Simulation summary

When Cu3Sn2Si3P6 (space group I-43m) is calculated with PBEsol, the bulk modulus is 89 GPa.